DFT results

* 2H beta-CuCNS, +2.25% shear strain between [0001] and [11-20]: r2SCAN electron effective mass 0.76 electron masses
* NaPbCoH6 (space group F-43m, cubic): HSE06 electron effective mass 0.60 electron masses
* Sn2SeTe, 2D slab: r2SCAN electron effective mass 0.10 electron masses
* Cd3ZnSeTe3 (space group P3m1): PBEsol electron effective mass 0.06 electron masses